Calculated properties

Crystal	Space group	Theory	Result
perovskite Ti3AlN	-	r²SCAN	elongation of the equilibrium shape 1; flatness of the equilibrium shape 1; share of the equilibrium shape on its main form of face 69 %; mean surface energy of the equilibrium shape 1.951 J/m²; formation energy of a 5 nm particle -0.809 eV per atom; sphericity of the equilibrium shape 0.91
Cd1 In3 Sr2	No. 8	r²SCAN+rVV10	elongation of the equilibrium shape 1.15; flatness of the equilibrium shape 1.092; mean surface energy of the equilibrium shape 0.78 J/m²; formation energy of a 5 nm particle -0.386 eV per atom; sphericity of the equilibrium shape 0.92
Ni2 Sc7 Te2	No. 44	r²SCAN+rVV10	elongation of the equilibrium shape 1.27; flatness of the equilibrium shape 1.02; share of the equilibrium shape on its main form of face 39 %; mean surface energy of the equilibrium shape 1.16 J/m²; formation energy of a 5 nm particle -0.500 eV per atom; sphericity of the equilibrium shape 0.93
Ge1 Sc2	No. 62	r²SCAN	elongation of the equilibrium shape 1.07; flatness of the equilibrium shape 1.06; share of the equilibrium shape on its main form of face 23 %; mean surface energy of the equilibrium shape 1.375 J/m²; formation energy of a 5 nm particle -0.519 eV per atom; sphericity of the equilibrium shape 0.96